rhombohedral RhY3O6 [R-3, rhombohedral], gap: G0W0, wavelength: 193, period: 100, width: 30, height: 150 by r2SCAN with the gap of G₀W₀@r2SCAN, with independent particles => Re(ñ) of the film at 193 nm 2.79, film extinction coefficient at 193 nm 0.99
La2W3O12 [C2/c], (110) surface by r2SCAN meta-GGA (remark: perhaps lowered by a distortion) => surface energy 0.55 J/m²
tetragonal PtNdGe (110) [I41md, tetragonal] by r2SCAN meta-GGA => WF 3.83 eV
trigonal SnMg2O4 [P-3m1, trigonal] by r2SCAN meta-GGA => elastic shear modulus 47 GPa, elastic modulus (E) 123 GPa
rhombohedral Co3Fe3Si2 [R3m, rhombohedral], j: 0.4, double counting: fixed, bands: r2scan, kelvin: 600 by r2SCAN+DMFT at 600 K with J = 0.4 eV and a fixed double counting => relative change in ρ at one-tenth of the assumed scattering rate 13 %, κe(600 K) from paramagnetic DMFT 12.1 W/(m K)
LiSrBi [Pnma], carriers: holes by HSE06 without spin-orbit coupling, averaged at 300 K, over all directions => HSE06 mean hole effective mass without spin-orbit coupling 0.268 m_e
trigonal GaSiS3 (0001) [P-31m, trigonal] by r2SCAN+rVV10 => ionization energy 6.32 eV
ZnRh2O4 [Fd-3m], (111) surface by r2SCAN+rVV10 (remark: may be polar) => surface energy 2.07 J/m²
orthorhombic NiCo2 [Pnma, orthorhombic] by G₀W₀@PBEsol => electron lifetime at 2 eV (G0W0 on PBEsol) 2.8 fs, PBEsol+G₀W₀ inelastic mean free path (IMFP) of 2 eV electrons 2.7 nm, PBEsol+G₀W₀ inelastic mean free path (IMFP) of 5 eV electrons 1.6 nm, PBEsol+G0W0 quasiparticle lifetime of holes 2 eV below the Fermi level 2.1 fs, hole inelastic mean free path at 2 eV (G0W0 on top of PBEsol) 0.4 nm, ratio of majority-spin to minority-spin electron inelastic mean free paths at 2 eV (G0W0 on PBEsol) 8.7
DyHfB4 [P6/mmm], (10-12) surface by r2SCAN meta-GGA => WF 3.59 eV
monoclinic Co2P2O7 [P21/c, monoclinic] by PBEsol+DMFT at 600 K with no U on the anions => optical absorption edge of the insulator at α = 5 μm⁻¹ from dynamical mean-field theory 5.7 eV, α(633 nm) from DMFT 0.0 per μm, reflectivity at 633 nm (DMFT) 8 %, paramagnetic-phase gap from DMFT optics 3.8 eV, DMFT solar absorptance of an insulating film 200 nm thick 0.00 %
tetragonal ordered In0.5Ga0.5Bi (110) [I-42d, tetragonal] by r2SCAN+rVV10 => WF 4.18 eV
rhombohedral In6TeO12 [R-3, rhombohedral] by r2SCAN meta-GGA => ρ_calc 7.17 g/cm³, formation energy ΔEcp relative to the most competing phases 5 meV per atom, cohesive energy per atom 4.38 eV atom⁻¹
Fe5Ga3Ge2 [P4/mmm] by r2SCAN meta-GGA => largest atom-resolved magnetic moment 2.82 μ_B, saturation magnetization 0.00 T, abs((N_↑ − N_↓)/(N_↑ + N_↓)) at EF 0.00 %, ferromagnetic stabilization energy relative to the lowest competing magnetic order -61 meV per magnetic atom
InGa2N3 [Cmc21] by r2SCAN meta-GGA => magnetization M 0.00 μB per atom
cubic AlAgCs2Cl6 (311) [Fm-3m, cubic] by r2SCAN meta-GGA => surface energy 0.21 J/m²
La3NiAu3 [R3], no spin by r2SCAN+rVV10 => formation energy from the elements -0.71 eV atom⁻¹
triclinic Al11O15N [P1, triclinic] by HSE06 hybrid DFT => magnetization M 0.00 μB per atom
orthorhombic Au5V [Cmmm, orthorhombic] by r2SCAN meta-GGA => bulk modulus K 147 GPa
orthorhombic Ag7Te2Br3 [Cmc21, orthorhombic] by strained cells' stresses (r2SCAN) => longitudinal modulus CL as entered in AMSET 49 GPa
Mg3CdTe4 [P-43m] by AMSET without the carriers' screening of phonons (r2SCAN's bands fitted to HSE06's, with spin-orbit coupling) => Fröhlich scattering fraction for electrons in the impurity-free crystal at 900 K 96 %, AMSET peak σS² along the most favourable axis divided by σS² along the least favourable axis at equal n-type doping and 900 K 1.0, (S²σ)_max along the best-performing axis (n-type, T = 900 K, AMSET) 5.1 μW/(cm K²), electrical conductivity at an electron concentration of 10¹⁹ cm⁻³ and 900 K (AMSET) 67 S/cm, electron drift mobility μ computed using AMSET at a carrier density of 10¹⁹ cm⁻³ and 900 K 42 cm²/Vs
orthorhombic GaCsBr4 (001) [Pnma, orthorhombic] by r2SCAN meta-GGA => surface energy 0.06 J/m²
monoclinic Li2SiS3 [Cc, monoclinic] by r2SCAN+rVV10 => bulk modulus K 41 GPa
BiInO2 [P63/mmc] by HSE06 hybrid DFT => calculated bandgap energy 0.00 eV
orthorhombic InAu4Sb3 [Cmmm, orthorhombic] by r2SCAN+rVV10 => imaginary part of the interband dielectric function averaged over 800–2500 nm 50.9, average C_abs/V of a small sphere in water (λ = 700–1350 nm) 1.69 μm² per μm³, average C_abs/V of a small sphere in water (λ = 400–700 nm) 7.3 μm² per μm³
tetragonal SnZn2GeP4 [I-4, tetragonal] by r2SCAN+rVV10 => magnetization M 0.00 μB per atom
orthorhombic FeNd3O6 [Cmc21, orthorhombic] by r2SCAN+U => bulk modulus K 136 GPa
orthorhombic Cu5Ni7 [Pmm2, orthorhombic] by r2SCAN meta-GGA => calculated bandgap energy 0.00 eV
trigonal La2TeS2 [P-3m1, trigonal], temperature: 300 by HSE06+D3 => c-axis κl at T = 300 K obtained by solving the BTE at the HSE06 level 7.13 W/(m K)
monoclinic RuBa3O6 [P21/c, monoclinic] by r2SCAN meta-GGA => bulk modulus K 96 GPa
tetragonal InAgSiSe4 [I-4, tetragonal] by r2SCAN+rVV10 => ρ_calc 5.30 g/cm³, formation energy ΔEcp relative to the most competing phases -3 meV per atom, cohesive energy per atom 3.58 eV atom⁻¹
orthorhombic ordered UGe1.5Si1.5 [Pmmm, orthorhombic] by r2SCAN meta-GGA => magnetization M 0.00 μB per atom